monolayer AgLaP2Se6 with a CuInP2S6-type structure, relaxed from a polar start, dipole down / DFT-r2SCAN (remark: the same calculation in r2SCAN+rVV10 missed its lab check) / height of the mobile cation above the layer's middle 0.756 Å
a CuInP2S6-type monolayer of AgAlP2S6, relaxed from a polar start, dipole pointing up / DFT-r2SCAN (remark: the same calculation in r2SCAN+rVV10 missed its lab check; it has no polar well) / height of the mobile cation above the layer's middle 0.001 Å